## CrMnN2 (P4/mmm, no. 123)
DFT (r2SCAN) results
largest atomic moment: 3.33 μB
magnetisation: 0.00 T
size of the spin polarisation at Fermi level: 0.00 %
lead of parallel spins over the best other order: -133 meV per magnetic atom

## Pd3Rh2Fe5 (C2/m, no. 12)
DFT (r2SCAN) results
largest atomic moment: 3.34 μB
magnetisation: 1.61 T
size of the spin polarisation at Fermi level: 57 %
lead of parallel spins over the best other order: 51 meV per magnetic atom

## SnFeZr (F-43m, no. 216)
DFT (r2SCAN) results
largest atomic moment: 2.23 μB
magnetisation: 0.35 T
size of the spin polarisation at Fermi level: 8 %
lead of parallel spins over the best other order: 17.6 meV per magnetic atom

## Zn14CdMnGe16As24P8 (P1, no. 1)
DFT (r2SCAN) results
largest atomic moment: 4.03 μB
magnetisation: 0.00 T
lead of parallel spins over the best other order: -3 meV per magnetic atom

## HfTiTe (P4/nmm)
r2SCAN+D4 results
remark: the magnetic order is undecided
largest atomic moment: 0.29 μB
magnetisation: 0.00 T
size of the spin polarisation at Fermi level: 0.00 %
lead of parallel spins over the best other order: -3 meV per magnetic atom

## GaNiLa2O6 (C2/m, no. 12)
r2SCAN+U results
largest atomic moment: 1.06 μB
magnetisation: 0.10 T
lead of parallel spins over the best other order: 10 meV per magnetic atom

## Ru5Sc2YSi (R-3m, no. 166)
DFT (r2SCAN) results
remark: the magnetic order is undecided
largest atomic moment: 0.73 μB
magnetisation: 0.00 T
size of the spin polarisation at Fermi level: 0.00 %
lead of parallel spins over the best other order: -1 meV per magnetic atom

## GdCuHg7Cd3Te4Se8 (P1)
r2SCAN+rVV10 results
remark: the magnetic order is undecided
largest atomic moment: 7.00 μB
magnetisation: 0.11 T
lead of parallel spins over the best other order: 0.0 meV per magnetic atom

## VGd2O2Se2 (R-3m, no. 166)
DFT (r2SCAN) results
largest atomic moment: 6.85 μB
lead of parallel spins over the best other order: -32 meV per magnetic atom

## V2Ti6C3N4 (I4/mmm, no. 139)
DFT (r2SCAN) results
largest atomic moment: 1.21 μB
magnetisation: 0.00 T
size of the spin polarisation at Fermi level: 0.00 %
lead of parallel spins over the best other order: -131 meV per magnetic atom

## AcFeGe2O7 (P3121)
r2SCAN+U results
largest atomic moment: 3.98 μB
magnetisation: 0.00 T
lead of parallel spins over the best other order: -42 meV per magnetic atom

## Ta3Co2Au3 (P2/m)
DFT (r2SCAN) results
largest atomic moment: 1.71 μB
magnetisation: 0.00 T
size of the spin polarisation at Fermi level: 0.00 %
lead of parallel spins over the best other order: -12 meV per magnetic atom

## Fe6Mn2N9H (R3m, no. 160)
DFT (r2SCAN) results
largest atomic moment: 3.15 μB
magnetisation: 0.00 T
size of the spin polarisation at Fermi level: 0.00 %

## TcNaO3 (P21/m, no. 11)
DFT (r2SCAN) results
largest atomic moment: 0.31 μB
magnetisation: 0.00 T
size of the spin polarisation at Fermi level: 0.00 %
lead of parallel spins over the best other order: -166 meV per magnetic atom

## TlFeNi2 (P4/nmm, no. 129)
DFT (r2SCAN) results
remark: the magnetic order is undecided
largest atomic moment: 2.93 μB
magnetisation: 0.72 T
size of the spin polarisation at Fermi level: 40 %
lead of parallel spins over the best other order: 1 meV per magnetic atom

## RhPtNi2O8 (P2/m, no. 10)
DFT (r2SCAN) results
largest atomic moment: 0.46 μB
magnetisation: 0.07 T
size of the spin polarisation at Fermi level: 53 %